Computed values

CaMgTe2 in #164 by r²SCAN+rVV10 -> net magnetization 0.00 μB per atom
LiAsTe2 in C2/m by r²SCAN+rVV10 -> net magnetization 0.00 μB per atom
DySi3O in #11 by r²SCAN+rVV10 (remark: 4f moments left out) -> net magnetization 0.00 μB per atom
W4Re8Al8Si15Bi4Sb in I4/mmm by r2SCAN -> net magnetization 0.00 μB per atom